With HSE12s, we obtain for the (10$\bar{1}$0) face of Ni-Zn-Al compound NiZn$_{2}$Al$_{6}$ (space group P$\bar{6}$2m) (11.9 Å thick) a near-Fermi-level density of states (DOS, window half-width ≈ 0.2 eV) of 0.280 states/eV per atom.

Calculations on the (001) face of tantalum tungsten carbide Ta$_{2}$WC$_{3}$ (space group I4/mmm) (19.8 Å thick) with PBEsol yield a near-Fermi-level density of states (DOS, window half-width ≈ 0.2 eV) of 0.370 states/eV per atom.

With PBEsol, we obtain for the (001) face of K$_{2}$OsBr$_{6}$ (potassium hexabromoosmate(IV)) (space group C2/m) (17.8 Å thick) a near-Fermi-level density of states (DOS, window half-width ≈ 0.2 eV) of 0.559 states/eV per atom, a spin polarization ratio near the Fermi energy of -98.70 % and a max. atomic spin moment m$_{s}$ of 1.276 μB.

Calculations on the (001) face of Ti-Co-Ni compound Ti$_{5}$Co$_{6}$Ni (space group Immm) (17.8 Å thick) with HSE06 yield a near-Fermi-level density of states (DOS, window half-width ≈ 0.2 eV) of 0.494 states/eV per atom.

With r²SCAN+rVV10, we obtain for the (10$\bar{1}$0) face of Ni-Cu compound NiCu$_{5}$ (space group P$\bar{3}$m1) (6.5 Å thick) a near-Fermi-level density of states (DOS, window half-width ≈ 0.2 eV) of 0.457 states/eV per atom, a spin polarization ratio near the Fermi energy of -23.63 % and a max. atomic spin moment m$_{s}$ of 0.617 μB.

With r2SCAN, we obtain for the (101) surface of Au5Ag4Ge (space group P4/mmm) (11.4 Å film) a near-Fermi-level density of states (DOS, window half-width ≈ 0.2 eV) of 0.314 states/eV per atom.

Calculations on the (001) face of Nb-Fe compound Nb$_{8}$Fe (space group Fmmm) (13.6 Å thick) with r²SCAN+rVV10 yield a near-Fermi-level density of states (DOS, window half-width ≈ 0.2 eV) of 1.060 states/eV per atom.

With SOGGA, we obtain for a (10$\bar{1}$0) thin film of Cu-Al compound Cu$_{5}$Al (film thickness ca. 8 Å, Miller–Bravais indices {11-20} in the underlying hexagonal lattice) a near-Fermi-level density of states (DOS, window half-width ≈ 0.2 eV) of 0.337 states/eV per atom.

With SCAN+rVV10, we obtain for the (010) face of FeCr$_{2}$S$_{4}$ (iron thiochromite) (space group C2/m) (7.8 Å thick) a near-Fermi-level density of states (DOS, window half-width ≈ 0.2 eV) of 0.331 states/eV per atom, a spin polarization ratio near the Fermi energy of 18.80 % and a max. atomic spin moment m$_{s}$ of 2.675 μB.

Calculations on a (010) film of ScAu5 (about 8 Å thick, with Cu for the outermost Au) with r2SCAN (remark: doubtful) yield a near-Fermi-level density of states (DOS, window half-width ≈ 0.2 eV) of 0.479 states/eV per atom.

Calculations on zeta-Ti$_{4}$N$_{3}$ with HSE06 yield a near-Fermi-level density of states (DOS, window half-width ≈ 0.2 eV) of 0.341 states/eV per atom.

Calculations on the (001) surface of BaPdIn (space group P213) (10.7 Å film) with TM yield a near-Fermi-level density of states (DOS, window half-width ≈ 0.2 eV) of 0.670 states/eV per atom.

With HSE06, we obtain for the (001) face of scandium germanide ScGe$_{3}$ (space group Cmcm) (7.6 Å thick) a near-Fermi-level density of states (DOS, window half-width ≈ 0.2 eV) of 0.269 states/eV per atom.

Calculations on the (110) surface of Pt5Ni4Cu (space group P4/mmm) (7.6 Å film) with r2SCAN yield a near-Fermi-level density of states (DOS, window half-width ≈ 0.2 eV) of 0.835 states/eV per atom, a spin polarization ratio near the Fermi energy of -48.41 % and a max. atomic spin moment m$_{s}$ of 1.170 μB.

With r2SCAN, we obtain for the (100) face of Mg-Ti-Pt compound MgTi$_{2}$Pt$_{2}$ (space group P4/mbm) (3.8 Å thick) a near-Fermi-level density of states (DOS, window half-width ≈ 0.2 eV) of 1.277 states/eV per atom.

With PBEsol, we obtain for the (100) surface of Zr3FeCu (space group C2/m) (15.7 Å film) a near-Fermi-level density of states (DOS, window half-width ≈ 0.2 eV) of 0.990 states/eV per atom.

With HSE06, we obtain for the (101) face of Fe-Rh-Cu compound Fe$_{4}$Rh$_{5}$Cu (space group P4/mmm) (11.7 Å thick) a near-Fermi-level density of states (DOS, window half-width ≈ 0.2 eV) of 0.190 states/eV per atom, a spin polarization ratio near the Fermi energy of -5.04 % and a max. atomic spin moment m$_{s}$ of 3.709 μB.

With optB88-vdW, we obtain for the (100) face of Sc-Ru-Pt-Sn compound ScRuPtSn (space group I$\bar{4}$m2) (10.7 Å thick) a near-Fermi-level density of states (DOS, window half-width ≈ 0.2 eV) of 0.521 states/eV per atom.

With vdW-DF-cx, we obtain for the Rh-Pt-Zn compound RhPt$_{2}$Zn (space group R$\bar{3}$m) a near-Fermi-level density of states (DOS, window half-width ≈ 0.2 eV) of 1.244 states/eV per atom, a mean Fermi speed of 3.065 10⁵ m/s, a spin polarization ratio near the Fermi energy of 0.58 % and a max. atomic spin moment m$_{s}$ of 0.354 μB.

With PBEsol, we obtain for the (100) surface of Zr3TaN2 (space group Cmcm) (11.4 Å film) a near-Fermi-level density of states (DOS, window half-width ≈ 0.2 eV) of 0.730 states/eV per atom.

Calculations on the (001) face of Ba-Ni-Ga compound BaNiGa$_{2}$ (space group Cmcm) (10.6 Å thick) with r²SCAN+rVV10 yield a near-Fermi-level density of states (DOS, window half-width ≈ 0.2 eV) of 0.614 states/eV per atom.

Calculations on a (100) thin film of thorium palladium germanide ThPd$_{2}$Ge$_{2}$ (around 8 angstroms thick, outermost germanium swapped out for silicon) with r2SCAN yield a near-Fermi-level density of states (DOS, window half-width ≈ 0.2 eV) of 0.684 states/eV per atom.

Calculations on a (110) thin film of Nb-Pt compound NbPt$_{2}$ (around 10 angstroms thick, outermost niobium swapped out for titanium) with LDA yield a near-Fermi-level density of states (DOS, window half-width ≈ 0.2 eV) of 0.560 states/eV per atom.

With PBEsol+SOC, we obtain for the (001) face of Co-Ni compound Co$_{4}$Ni (space group C2/m) (10.5 Å thick) a near-Fermi-level density of states (DOS, window half-width ≈ 0.2 eV) of 1.281 states/eV per atom, a max. atomic spin moment m$_{s}$ of 1.834 μB and a maximum absolute local orbital moment of 0.124 μB.